{"compound": "K2BaMnV2O8", "space_group": "P-3m1", "system": "-2% biaxial strain in the (11-20) plane", "method": "PBEsol", "net magnetic moment [μB/atom]": 0.36}
{"compound": "TiIrCo4", "space_group": "F-43m", "system": "-1.2% uniaxial strain along [001]", "method": "PBEsol", "net magnetic moment [μB/atom]": 0.98}
{"compound": "VPtSe4", "space_group": "C2/m", "method": "HSE06", "net magnetic moment [μB/atom]": 0.22}
{"compound": "C12H36Br2P4Tc", "space_group": "I-42m", "system": "at 3 GPa", "method": "HSE06", "net magnetic moment [μB/atom]": 0.02}
{"compound": "Ti2Cu3", "space_group": "I4/mmm", "system": "-0.5% biaxial strain in the (001) plane", "method": "PBEsol", "net magnetic moment [μB/atom]": 0.15}
{"compound": "β-manganese monoboride", "system": "+1.5% uniaxial strain along [010], other dimensions held", "experimental value": "unstrained MnB (Pnma): saturation moment per atom 0.96 μB (0 K)", "method": "r2SCAN", "net magnetic moment [μB/atom]": 1.01}
{"compound": "Mn3IrRhSe8", "space_group": "Cm", "system": "at 4 GPa", "method": "HSE12s", "remark": "not the ground state", "net magnetic moment [μB/atom]": 0.85}
{"compound": "La3TiAl2O9", "space_group": "P-3m1", "system": "at 6 GPa", "method": "r2SCAN", "net magnetic moment [μB/atom]": 0.07}
{"compound": "RuAg3Co2", "space_group": "P3m1", "method": "LDA", "net magnetic moment [μB/atom]": 0.56}
{"compound": "PuRu", "space_group": "Pm-3m", "system": "+2.4% uniaxial strain along [110]", "method": "r2SCAN", "remark": "doubtful", "net magnetic moment [μB/atom]": 2.13}
{"compound": "manganese aluminum boride MAB phase", "system": "spins parallel", "method": "HSE03", "net magnetic moment [μB/atom]": 0.20}
{"compound": "BaFeCoP2O8", "space_group": "R3", "method": "PBEsol", "net magnetic moment [μB/atom]": 0.54}